Simulation summary

At the HSE12s level, the (001) face of Br1 Cs1 O4 (I4₁/amd, No. 141) (slab thickness = 7.4 Å) shows a calculated band gap of 6.47 eV.
At the HISS level, the (110) surface of Ir3PtAl4 (P4/mmm) (10.3 Å film) shows an E_vac − EF of 5.13 eV.
According to PBEsol+DMFT, the (112̄0) face of ordered Hf₀.₇₅Ti₀.₂₅As (P3m1, No. 156) (slab thickness = 3.7 Å) has a maximum PM-phase persistent d-shell moment of 0.207 μ_B, a max. instantaneous d moment of 1.592 μ_B and a mass enhancement m*/m of 1.081.
At the SevenNet-l3i5 (machine-learned potential) level, a neutral vacancy on the Al sublattice (VAl) (site 2 of 3) in Al1 Cu2 Ti1 (P4mm, No. 99) (48-atom cell, μi = μi(pure element)) shows an E_form of 0.85 eV.
At the GGA-PBEsol level, the (100) surface of Mg2AgGaSe4 (I-42m) (11.9 Å film) shows a γ_surf of 0.71 J m-2.
According to HSE, a neutral Ag vacancy (next to 6 Ag and 6 Cu) in Ag2Cu2Al (P3m1) (40-atom cell, from the pure elements) (remark: doubtful: it includes the strain energy of another functional's geometry) has an E_form of 0.82 eV.
According to r²SCAN, Hf1 O4 V1 (P2₁/c, No. 14) has a calculated band gap of 0.57 eV.
At the r²SCAN level, the (100) face of Ga2 Y1 Zn2 (P4/nmm, No. 129) (slab thickness = 4.1 Å) (remark: doubtful) shows a DOS within ~0.2 eV of EF of 0.390 states/eV per atom.
According to PET-OMat-S (machine-learned potential), Fe substituting for W in WMoNi2 (P4/mmm) (1 in 8) has a substitution energy of 0.09 eV.
At the HSE level, the (101̄0) face of Al3 Co1 Sn2 Y3 (P6̄2m, No. 189) (slab thickness = 18.6 Å) (remark: doubtful: it includes the strain energy of another functional's geometry) shows a γ_surf of 1.09 J m-2.
According to GGA-PBEsol, the (112̄0) face of Ag2 Cu4 Ni1 (R3m, No. 160) (slab thickness = 6.6 Å) has a magnetic moment of 0.05 μB per atom.
According to GGA-PBEsol, a neutral Al-on-Zn antisite (next to 2 Al and 10 Zn) in Zn7Al (Fm-3m) (32-atom cell) has a DOS within ~0.4 eV of EF of 0.312 states/eV per atom.
At the rev-vdW-DF2 level, As substituting for Ge in PtNi3GeSi3 (R3) (1 in 4) (remark: doubtful: it includes the strain energy of another functional's geometry) shows a substitution energy of 0.25 eV.
At the r2SCAN+rVV10 level, a Ni atom occupying an Au lattice site (NiAu) in AuI (gold monoiodide) (Fddd, No. 70) (site fraction 1/16) shows a net spin magnetic moment per cell of 1 μ_B and a max. atomic spin moment ms of 0.930 μ_B.
At the GGA-PBEsol level, a Sn atom occupying a Ga lattice site (SnGa) in Ga3 Hf1 Zn3 (R3̄m, No. 166) (site fraction 1/12) shows a DOS within ~0.4 eV of EF of 0.258 states/eV per atom.
At the r2SCAN+D3(BJ)-ATM level, the (112̄0) face of Ag1 Al6 (R3̄m, No. 166) (slab thickness = 4.3 Å) shows a DOS within ~0.2 eV of EF of 0.420 states/eV per atom.